ωB97M-V//PBE0-D3(BJ) predicts that the gas-phase reaction [Zr(vinyl)4]2 → 2 Zr(vinyl)4 (remark: not checked against measurements) has a ΔH_diss at 298 K of 81.2 kJ mol⁻¹, a G(products) − G(reactants) at 298 K and 1 bar of 10 kJ mol⁻¹ and a G(products) − G(reactants) at 500 K and 1 bar of -35 kJ mol⁻¹.